Simulation summary

With transition-state theory on ωB97M-V//r²SCAN+rVV10, we obtain for trimethylgallium adsorbed on a full inhibitor layer of (dimethylamino)trimethylsilane (bound by SiMe3(NMe2) + H* → SiC3H9* + C2H7N; 2.8 per nm²) on a-SiO2 slab with 4.1 surface OH per nm² (A = 1.45 nm² per cell) (remark: not checked against measurements; one patch of a glass that a learned potential made; the slab has a lower form; with estimated vibrations) a Arrhenius activation energy of molecular desorption (250 °C) of 0.51 eV, a log10 of the rate constant of molecular desorption in s⁻¹ (150 °C) of 10.0, a log10 of the rate constant of molecular desorption in s⁻¹ (250 °C) of 11.2 and a log10 of the rate constant of molecular desorption in s⁻¹ (350 °C) of 12.0. With optB88-vdW//r²SCAN+rVV10, we obtain for the reaction Ru(dmbd)(CO)3 → Ru(dmbd)(CO)2* + CO (Ru(dmbd)(CO)3 = tricarbonyl(2,3-dimethylbutadiene)ruthenium) on a-HfO2 (F coverage: 6.7 nm⁻²) (A = 1.19 nm² per cell) (remark: r2SCAN+rVV10 missed its lab check on barriers; one patch of a glass that a learned potential made; the slab has a lower form) an activation barrier (from the adsorbed state) of 1.24 eV and a transition-state energy (relative to the separated reactants) of 0.02 eV.